First-principles data

Calculations on N_C-S_C in 4H-SiC (4H polytype, charge 0, spin 1/2, on the hexagonal site of C and the quasi-cubic site of C, about Cs symmetry, nucleus: S with 4 Si at 2.15 to 2.46 Å, part of the defect, 2.33 Å from the atom with the most spin) with DD-PBE0 on HSE06 geometries (remark: probably depends on the cell's size; the isotropic part lacks core polarization) yield an A_iso(³³S) of 33.7 MHz and a dipolar part T of the ³³S hyperfine tensor (A∥ = A_iso + 2T) of 1.63 MHz.
With PBEsol on HSE06 geometries, we obtain for Ga_Al-S_N in w-AlN (charge 0, spin 1/2, about Cs symmetry, nucleus: S with 3 Al at 2.21 to 2.25 Å and 1 Ga at 2.36 Å, part of the defect, 2.36 Å from the atom with the most spin) (remark: the isotropic part lacks core polarization) an A_iso(³³S) of -2.18 MHz and a dipolar part T of the ³³S hyperfine tensor (A∥ = A_iso + 2T) of -0.09 MHz.